DFT results

1. a-Si3N4 with 4.3 NH2/nm² and 4.3 NH/nm², reaction [C4H10O3Si]H* + HfCp(NMe2)3 → [C4H10O3Si]Hf(C5H5)(NMe2)2* + HNMe2 (HfCp(NMe2)3 = (cyclopentadienyl)tris(dimethylamido)hafnium) at a full inhibitor layer of butyltrihydroxysilane (bound by Si(nBu)(OH)3 + NH2* → SiC4H11O3* + NH3; 3.4 per nm²), 1.16 nm² cell: optB88-vdW//r²SCAN+rVV10 (remark: not checked against measurements; an unconfirmed saddle; its edge-sharing tetrahedra may be unusually reactive; one patch of a glass that a learned potential made; the slab has a lower form) apparent barrier (transition state vs. separated reactants) -0.29 eV, energy barrier with respect to the adsorbed state 0.75 eV
2. amorphous SiO2 with 4.1 OH per nm², reaction O-H* + Ru(chd)(CO)3 → O-Ru(CO)3(chd·H)* (Ru(chd)(CO)3 = tricarbonyl(1,3-cyclohexadiene)ruthenium) at a full inhibitor layer of butylphosphonic acid (bound by BuPO3H2 + OH* → PC4H10O3* + H2O; 3.4 per nm²), 1.45 nm² cell: optB88-vdW//r²SCAN+rVV10 (remark: not checked against measurements; from a constrained structure, not a true saddle; one patch of a glass that a learned potential made; the slab has a lower form) apparent barrier (transition state vs. separated reactants) 4.31 eV, energy barrier with respect to the adsorbed state 5.31 eV, inhibitor-induced shift in transition-state energy (inhibited minus uninhibited surface, each at its best site) 4.66 eV
3. clean Cu(111), reaction RuO4 → RuO3* + O* at a full inhibitor layer of 2,2,6,6-tetramethyl-3,5-heptanedione (enol) (bound by Hthd → C11H19O2* + ½ H2; 1.3 per nm²), 1.48 nm² cell: rev-vdW-DF2//r²SCAN+rVV10 (remark: not checked against measurements; from a constrained structure, not a true saddle; the inhibitors move aside, over an unknown barrier) apparent barrier (transition state vs. separated reactants) -2.43 eV, energy barrier with respect to the adsorbed state 0.56 eV, inhibitor-induced shift in transition-state energy (inhibited minus uninhibited surface, each at its best site) -0.64 eV
4. amorphous HfO2 with 6.7 OH/nm², reaction MoCl5 → MoCl4* + Cl* at a full inhibitor layer of aniline (bound by aniline + OH* → C6H6N* + H2O; 4.2 per nm²), 1.19 nm² cell: optB88-vdW//r²SCAN+rVV10 (remark: not checked against measurements; an unconfirmed saddle; one patch of a glass that a learned potential made) apparent barrier (transition state vs. separated reactants) 0.95 eV, inhibitor-induced shift in transition-state energy (inhibited minus uninhibited surface, each at its best site) 3.31 eV
5. Si22C22O33H66 model of organosilicate glass (SiCOH) with a methyl-to-silicon ratio of 1, reaction Si-CH3 + H2 → Si-H + CH4 of one molecule with one Si-CH3 bond, lowest found in a search over such bonds: rev-vdW-DF2 on r²SCAN+rVV10 geometries (remark: barely checked against measurements; the glass is a bond-switching model; probably about 0.2 eV too low, to judge by coupled cluster on molecules) ΔE‡ (relative to the separated gas molecule and glass) 2.75 eV
6. silicon oxycarbide (amorphous, 9 at% C, 0 at% H, model formula Si42C10O64), reaction Si-O + NH3 → Si-NH2 + H-O of one molecule with one Si-O bond, at one 1.61 Å bond picked as typical, with the attacked Si bonded to 4 O, and the leaving O to 2 Si at an angle of 129° to the bond: rev-vdW-DF2 on r²SCAN+rVV10 geometries (remark: barely checked against measurements; the glass is a bond-switching model; probably about 0.2 eV too low, to judge by coupled cluster on molecules; the attacked bond doesn't fully break) ΔE‡ (relative to the separated gas molecule and glass) 1.73 eV, activation energy Ea from the lowest-energy pre-reaction state at the bond 2.13 eV
7. clean Mo(110), reaction HfCl4 → HfCl4* (between the inhibitors) at a full inhibitor layer of 3-hexyne (bound by hexyne → C6H9* + ½ H2; 3.3 per nm²), less one molecule per cell,, 1.54 nm² cell: rev-vdW-DF2//r²SCAN+rVV10 (remark: not checked against measurements; the top may be a constrained point on the way into the layer) apparent barrier (transition state vs. separated reactants) -0.12 eV, energy barrier with respect to the adsorbed state 0.32 eV
8. OH-terminated wz-CoO(0001), 5.7 bridge-bonded OH per nm², a model for cobalt's native oxide, reaction [C4H9S]* + HfCl4 → Cl* + [C4H9S]HfCl3 at a full inhibitor layer of butanethiol (bound by BuSH + OH* → C4H9S* + H2O; 5.7 per nm²), less one molecule per cell,, 1.40 nm² cell: HSE06-D3(BJ)//r²SCAN+rVV10 (remark: not checked against measurements; from a constrained structure, not a true saddle; the constraint may raise the top; the products lie above the transition state) apparent barrier (transition state vs. separated reactants) 0.18 eV
9. clean TiN(100), reaction [C4H10O3P]* + Ru(PhEt)(Et-chd) → [C4H10O3P]Ru(PhEt)* + Et-chd (Ru(PhEt)(Et-chd) = (1-ethyl-1,4-cyclohexadiene)(ethylbenzene)ruthenium) at a full inhibitor layer of butylphosphonic acid (bound by BuPO3H2 → PC4H10O3* + ½ H2; 5.6 per nm²), less one molecule per cell,, 1.78 nm² cell: optB88-vdW//r²SCAN+rVV10 (remark: not checked against measurements; from a constrained structure, not a true saddle) apparent barrier (transition state vs. separated reactants) 4.93 eV
10. amorphous TiO2 with 4.1 OH per nm², carrying the product of O-H* + MoF6 → O-MoF5* + HF (with that O pulled off the surface in the product's settled form), reaction MoOF5* + H2 → MoHOF4* + HF, 1.46 nm² cell: r²SCAN+rVV10 (remark: not checked against measurements; one patch of a glass that a learned potential made; the precursor's own reaction is doubtful; the reference surface relaxed to a lower form; the surface rearranged as it relaxed) apparent barrier (transition state vs. separated reactants) 1.49 eV, reaction energy from the separated reactants to the adsorbed products 1.08 eV, reaction energy to the fully separated products, referenced to the separated reactants 1.60 eV, overall reaction energy, separated reactants to separated products (annealed surface) 1.40 eV, energy required to desorb the gaseous product 0.52 eV
11. clean Si(111)-2×2 with adatoms, reaction NH3(g) → NH2* + H* (dissociative adsorption; NH2 goes to the Si adatom and H to the Si rest atom) at an adatom and the nearest rest atom (bare Si and bare Si), 1.54 nm² cell: rev-vdW-DF2//r²SCAN+rVV10 (remark: r2SCAN+rVV10 missed its lab check on barriers; a spin crossing wasn't calculated) ΔE‡ relative to separated reactants -0.27 eV, energy barrier in the reverse direction 1.59 eV
12. amorphous Al2O3 with 7.2 OH per nm², reaction [C4H12NSi]* + Mo(MeCp)(CO)2(NO) → [C4H12NSi]Mo(MeCp)(CO)(NO)* + CO (Mo(MeCp)(CO)2(NO) = dicarbonyl(methylcyclopentadienyl)(nitrosyl)molybdenum) at a full inhibitor layer of bis(dimethylamino)dimethylsilane (bound by SiMe2(NMe2)2 + H* → SiC4H12N* + C2H7N; 1.8 per nm²), 1.11 nm² cell: rev-vdW-DF2//r²SCAN+rVV10 (remark: not checked against measurements; an unconfirmed saddle; one patch of a glass that a learned potential made; the slab has a lower form) apparent barrier (transition state vs. separated reactants) 1.43 eV, energy barrier with respect to the adsorbed state 1.96 eV